Q: What does DFT-r2SCAN give for SbB3O6 (C2)?
A: The r2SCAN electronic dielectric constant is 3.25.

Q: What does DFT-r2SCAN give for Al2ZrO5 (Cmcm)?
A: The modulus of rigidity is 78 GPa and the elastic modulus (E) is 203 GPa.

Task: estimate the r2SCAN+U result for cubic K2MnF6.
Answer: K_0 24 GPa

Q: What does r2SCAN+rVV10 give for the (100) surface of rock-salt YN (Fm-3m)?
A: The surface energy σ is 1.33 J/m^2.